Calculated properties

- R-3m Sr₃P₂O₈(0001) grown on R-3c Al₂O₃(0001): r²SCAN+rVV10 work of separation 1.88 J/m², shortest distance across 1.83 Å, interface dipole -1.82 eV
- Ag(111) coating on NaTaO₃(120) (orthorhombic perovskite structure): r²SCAN+rVV10 with HSE06 band edges electron barrier 0.105 eV
- Fm-3m Al(100) on I4/mmm WSi2(001), fit 2: r²SCAN+rVV10 work of separation 2.60 J/m², shortest distance across 2.44 Å, contact potential -0.278 eV
- Zr₂Ni₂Si₃ in Cmcm: r2SCAN meta-GGA bulk modulus 172 GPa
- Fd-3m Ag₂MoO₄(110) on a Pm-3m SrTiO₃(110) substrate: r²SCAN+rVV10 with HSE06 band edges valence offset (film less substrate) 0.176 eV, conduction offset (film less substrate) 0.336 eV
- P6/mmm TiB2(0001) on Fm-3m Cs2GeF6(111): r²SCAN+rVV10 (remark: this method failed a lab check: work of separation) work of separation 1.72 J/m²
- Rh(001) coating on In₂O₃(110) (bixbyite structure): r²SCAN+rVV10 (remark: this method failed a lab check: a work of adhesion's change between two substrates) work of separation 2.16 J/m², work of adhesion (at most twice the metal's surface energy) 2.16 J/m², contact angle 107 degrees
- a-P₀.₆Al₀.₄O₂.₁/4H-SiC: r2SCAN meta-GGA (remark: a learned potential made the glass) insulator density 2.14 g/cm³, insulator's optical permittivity 2.07
- Fd-3m C(100) grown on I4/mmm Ba₄As₂O(001): r²SCAN+rVV10 work of separation 0.668 J/m², shortest distance across 2.83 Å, interface dipole 1.81 eV
- Fm-3m Pd(111) grown on Pnma BiCuS₂(001): r²SCAN+rVV10 shortest distance across 2.29 Å, interface dipole 0.0953 eV
- Fm-3m TbAs(100) grown on R3m InGaZnO₄(11-20): r²SCAN+rVV10 shortest distance across 2.09 Å, interface dipole -0.208 eV
- Mg2ZnS3 in Cmc21: HSE06 with spin-orbit coupling where it matters, over all directions electron effective mass 0.26 m_e
- AlAsP (P fraction 0.125)/GeSn (Sn fraction 0.0625) interface, coherently strained to (110)-oriented Ge: HSE06 + spin-orbit coupling (remark: this method failed a lab check: barrier for electrons) electron barrier from the first layer into the second -0.0494 eV
- Fm-3m Rh(110) grown on I-4 BAsO₄(100): r²SCAN+rVV10 (remark: this method failed a lab check: work of separation) work of separation 1.61 J/m²
- Ir(111) coating on ThO₂(111) (fluorite structure): r²SCAN+rVV10 (remark: this method failed a lab check: a work of adhesion's change between two substrates) work of separation 1.24 J/m², work of adhesion (at most twice the metal's surface energy) 1.24 J/m², contact angle 125 degrees
- F-43m GaN(111)A with a Fm-3m YH₂(111) overlayer: r²SCAN+rVV10 with HSE06 band edges (remark: this method failed a lab check: a barrier's change between two metals on one substrate) electron barrier 1.46 eV, hole barrier 1.55 eV
- R-3m Y₂C(0001) grown on R-3c RhF₃(0001): r²SCAN+rVV10 shortest distance across 2.15 Å, interface dipole -2.77 eV
- Fm-3m Pd(110) on Cmce LaOS(110): r²SCAN+rVV10 (remark: this method failed a lab check: work of separation) work of separation 1.73 J/m²
- Im-3m Nb(100) on P-421m BaSe3(001): r²SCAN+rVV10 shortest distance across 2.58 Å, interface dipole -2.27 eV
- R3m MoS₂(0001) with a Pm-3m NbIr₃(111) overlayer: r²SCAN+rVV10 with HSE06 band edges (remark: this method failed a lab check: a barrier's change between two metals on one substrate) electron barrier 0.489 eV, hole barrier 0.922 eV
- R-3c Ga2O3(01-12) on C2/c Y2MoO6(010): r²SCAN+rVV10 work of separation 1.96 J/m², shortest distance across 1.83 Å, interface dipole -0.0168 eV
- TiCrC₂ in R-3m, spin-unpolarized: r2SCAN meta-GGA volume 9.1 Å³/atom
- Ag(001) coating on Ti₂N(101) (anti-rutile structure): r²SCAN+rVV10 work of separation 2.41 J/m², work of adhesion (at most twice the metal's surface energy) 2.41 J/m², contact angle 30.3 degrees, spacing 2.05 Å
- Fm-3m Al(111) on Fm-3m Na2O(111): r²SCAN+rVV10 shortest distance across 1.74 Å, interface dipole 2.09 eV
- Fm-3m Mg₂Si(110) grown on Cmc2₁ ZrGeTe₄(010), fit 2: r²SCAN+rVV10 work of separation 0.457 J/m², shortest distance across 2.54 Å, interface dipole -0.749 eV
- Fm-3m Pt(111) grown on Pnma InSbS₃(001): r²SCAN+rVV10 (remark: this method failed a lab check: work of separation) work of separation 1.46 J/m²
- MoTeS/WSi₂N₄ heterobilayer: r²SCAN+rVV10 with HSE06 band edges electron barrier from the lower sheet into the upper -1.82 eV
- I4/mcm CoSn2(110) on Fm-3m K2Pt(111): r²SCAN+rVV10 with HSE06 band edges (remark: this method failed a lab check: a barrier's change between two metals on one substrate) electron barrier 0.585 eV, hole barrier 1.24 eV
- InAs/CdMgSe (Cd fraction 0.5) interface, coherently strained to (110)-oriented InAs: HSE06 + spin-orbit coupling (remark: this method failed a lab check: barrier for electrons) electron barrier from the first layer into the second 0.714 eV
- Sc gate on a-Al₂O₃: r2SCAN meta-GGA (remark: a learned potential made the glass; this method failed a lab check: effective work function on HfO₂) effective work function 3.47 eV
- P-3m1 MgAl₂C₂(10-11) on a C2/c GdNbO₄(110) substrate: r²SCAN+rVV10 with HSE06 band edges (remark: 4f levels left out) valence offset (film less substrate) 3.90 eV, conduction offset (film less substrate) 1.24 eV
- Fm-3m Al(100) on Cmc21 Al4CO4(010), fit 2: r²SCAN+rVV10 (remark: this method failed a lab check: work of separation) work of separation 1.14 J/m²